Computed values

tetragonal LiBeAs in No. 129 | the relaxation of a second structure type (r2SCAN+rVV10) | calculated Kohn–Sham gap of the half-Heusler phase 1.29 eV